Q: What does r²SCAN, for the best-conducting or the mean polarisation give for hexagonal Pd2Sb (P63/mmc)?
A: The energy of the lowest-lying plasmon mode for the most conducting or the mean polarization is 14.27 eV.

Q: What does r²SCAN+rVV10, for the best-conducting or the mean polarisation give for cubic LuMgRh2 (Fm-3m)?
A: The energy of the lowest-lying plasmon mode for the most conducting or the mean polarization is 12.06 eV.